First-principles data

amorphous SiO2 with 4.1×10¹⁴ OH/cm², SiH3Cl adsorbed, 1.45 nm² surface unit cell by HSE06-D3(BJ)//r²SCAN+rVV10 (remark: not checked against measurements; one patch of a glass that a learned potential made; the slab has a lower form) -> molecular adsorption energy (negative if bound) -0.64 eV